Computed values

CsRb2AsBr6 in P21/c by r²SCAN+rVV10 → computed direct band gap 3.34 eV
ZnF2 in Pa-3 by HSE06 → computed direct band gap 6.09 eV, bandgap calculated with spin–orbit coupling (SOC) 6.08 eV; vs measured: ZnF2 (P42/mnm): band gap 7.0 eV
Sr3CaSb2S in Immm by HSE06 → computed direct band gap 1.62 eV, bandgap calculated with spin–orbit coupling (SOC) 1.23 eV, computed lowest direct bandgap including spin-orbit interaction 1.52 eV
CsCmPo2 in R-3m by r²SCAN+rVV10 → computed direct band gap 1.56 eV
Na2MgGeBr6 in R3 by HSE06 → computed direct band gap 4.13 eV, bandgap calculated with spin–orbit coupling (SOC) 3.90 eV
C26H36MnN2O14 in P-1 by HSE06 → computed direct band gap 4.03 eV
C4H12Cl4N2Pt in Cmce by HSE06 → computed direct band gap 3.69 eV, bandgap calculated with spin–orbit coupling (SOC) 3.48 eV, computed lowest direct bandgap including spin-orbit interaction 3.48 eV
RbTlAu2Se2 in Amm2 by HSE06 → computed direct band gap 1.70 eV, bandgap calculated with spin–orbit coupling (SOC) 1.48 eV, computed lowest direct bandgap including spin-orbit interaction 1.51 eV
Tl2YInCl6 in R3 by HSE06 → computed direct band gap 3.55 eV, bandgap calculated with spin–orbit coupling (SOC) 3.33 eV, computed lowest direct bandgap including spin-orbit interaction 3.40 eV
Ca2MnIrO6 in C2/m by HSE06 → computed direct band gap 1.09 eV
Ca2Sb2O2Se3 in C2/m by HSE06 → computed direct band gap 1.04 eV, bandgap calculated with spin–orbit coupling (SOC) 0.60 eV, computed lowest direct bandgap including spin-orbit interaction 0.97 eV
NiSi(BO3)2 in R-3 by HSE06 → computed direct band gap 5.93 eV
Rb2Na2TeS in P4mm by HSE06 → computed direct band gap 2.88 eV, bandgap calculated with spin–orbit coupling (SOC) 2.61 eV, computed lowest direct bandgap including spin-orbit interaction 2.63 eV
CsRh2F7 in C2/c by r2SCAN → computed direct band gap 1.32 eV
MgICl in C2/m by r²SCAN+rVV10 → computed direct band gap 4.42 eV, bandgap calculated with spin–orbit coupling (SOC) 4.28 eV
C9H13ClO4 in P21 by r²SCAN+rVV10 → computed direct band gap 4.08 eV
Ag2CuRhF6 in P21/c by r2SCAN → computed direct band gap 0.56 eV
Cs2HAsO4·2H2O in P21/c by HSE06 → computed direct band gap 6.08 eV, bandgap calculated with spin–orbit coupling (SOC) 6.06 eV
YAmO4 in R-3m by HSE06 → computed direct band gap 1.32 eV
Al2P2Se6 in R3 by HSE06 → computed direct band gap 1.67 eV, bandgap calculated with spin–orbit coupling (SOC) 1.08 eV
KNa2PuO5 in Immm by r2SCAN → computed direct band gap 2.00 eV, bandgap calculated with spin–orbit coupling (SOC) 1.45 eV
Mg6SeS5 in C2/m by GW (G0W0@r²SCAN) → computed direct band gap 4.57 eV, quasi-particle pole strength at the valence band top 0.79, spectral weight of the quasiparticle peak at the CBM 0.82, bandgap calculated with spin–orbit coupling (SOC) 4.41 eV, computed lowest direct bandgap including spin-orbit interaction 4.56 eV
K2Mg2SbAs in P4mm by HSE06 → computed direct band gap 1.79 eV, bandgap calculated with spin–orbit coupling (SOC) 1.60 eV, computed lowest direct bandgap including spin-orbit interaction 1.63 eV
ZnV3O7 in Pnma by HSE06 → computed direct band gap 3.39 eV